| formula | space group | theory | magnetic moment [μB/atom] |
|---|---|---|---|
| BaCoP | P21/c | r²SCAN | 0.00 |
| PdAuS2 | #166 | r²SCAN | 0.00 |
| Y2MgMnO6 | #12 | r2SCAN+U | 0.00 |
| RbLi2PuBr6 | #146 | r2SCAN+rVV10 | 0.50 |